{"formula": "Hf6Si2B", "sg": "P-62m", "xc": "r²SCAN", "unscreened Drude plasma energy [eV]": 3.18, "lowest principal unscreened plasma frequency [eV]": 2.13, "lowest volume plasmon energy Ep [eV]": 18.44, "solar absorptivity of the opaque material [%]": 46, "VLT (10 nm film) [%]": 18, "spectral extent of optical hyperbolicity [eV]": 0.00}
{"formula": "Mg2Pt4Cu3", "sg": "C2/m", "xc": "r²SCAN", "unscreened Drude plasma energy [eV]": 5.29, "lowest principal unscreened plasma frequency [eV]": 4.96, "quasi-static Q_LSPR (−ε1/ε2) at 633 nm": 0.43, "solar absorptivity of the opaque material [%]": 34, "VLT (10 nm film) [%]": 23, "spectral extent of optical hyperbolicity [eV]": 0.00}
{"formula": "La6GeSe2S3", "sg": "C2/m", "xc": "r2SCAN+rVV10", "unscreened Drude plasma energy [eV]": 3.08, "lowest principal unscreened plasma frequency [eV]": 2.59, "lowest volume plasmon energy Ep [eV]": 11.73, "solar absorptivity of the opaque material [%]": 55, "VLT (10 nm film) [%]": 61, "spectral extent of optical hyperbolicity [eV]": 0.00}
{"formula": "Sr2Zn17", "sg": "R-3m", "xc": "r²SCAN", "unscreened Drude plasma energy [eV]": 4.47, "lowest volume plasmon energy Ep [eV]": 11.66, "quasi-static Q_LSPR (−ε1/ε2) at 633 nm": 0.38, "solar absorptivity of the opaque material [%]": 27, "VLT (10 nm film) [%]": 13, "spectral extent of optical hyperbolicity [eV]": 0.00}
{"formula": "Mg2ZnGa", "sg": "P4/mmm", "xc": "r²SCAN", "unscreened Drude plasma energy [eV]": 9.53, "lowest principal unscreened plasma frequency [eV]": 9.05, "lowest volume plasmon energy Ep [eV]": 12.58, "quasi-static Q_LSPR (−ε1/ε2) at 633 nm": 3.8, "solar absorptivity of the opaque material [%]": 14, "VLT (10 nm film) [%]": 34}
{"formula": "NbAgGa2", "sg": "P4/mmm", "xc": "r²SCAN", "unscreened Drude plasma energy [eV]": 4.96, "lowest principal unscreened plasma frequency [eV]": 4.82, "lowest volume plasmon energy Ep [eV]": 15.20, "solar absorptivity of the opaque material [%]": 49, "VLT (10 nm film) [%]": 27, "spectral extent of optical hyperbolicity [eV]": 0.00}
{"formula": "Ag2BrF2", "sg": "Immm", "xc": "r²SCAN", "unscreened Drude plasma energy [eV]": 2.78, "lowest principal unscreened plasma frequency [eV]": 0.55, "lowest volume plasmon energy Ep [eV]": 2.81, "interband transition threshold [eV]": 0.48, "above-plasmon transparency window width [eV]": 0.80, "quasi-static Q_LSPR (−ε1/ε2) at 633 nm": 1.7}
{"formula": "Ba3Pd4Si4", "sg": "Immm", "xc": "r²SCAN", "unscreened Drude plasma energy [eV]": 3.36, "lowest principal unscreened plasma frequency [eV]": 2.50, "lowest volume plasmon energy Ep [eV]": 11.94, "quasi-static Q_LSPR (−ε1/ε2) at 633 nm": 0.53, "solar absorptivity of the opaque material [%]": 44, "VLT (10 nm film) [%]": 47}